First-principles data

Compound & Space group & System & observed & Functional & Result \\
\hline
NiSi & Cmmm & on the lattice of TiSi & - & DFT-PBEsol & electronic density of states near the Fermi level (within about 0.2 eV) 0.769 states/eV per atom; largest atomic spin magnetic moment 0.000 μB \\
fcc Ni & - & - & shear modulus = 76 GPa (electroformed), Young's modulus = 207 GPa (bulk), C11 = 246.5 GPa (single crystal, 293 K, adiabatic) & r2SCAN+rVV10 & electronic density of states near the Fermi level (within about 0.2 eV) 1.260 states/eV per atom; mean Fermi velocity ⟨v$_F$⟩ 3.468 10⁵ m/s; degree of spin polarisation around E$_F$ -77.38 %; Voigt–Reuss–Hill shear modulus 109.5 GPa; Young's modulus (Voigt–Reuss–Hill average) 282.8 GPa; elastic constant C$_{11}$ 318.2 GPa \\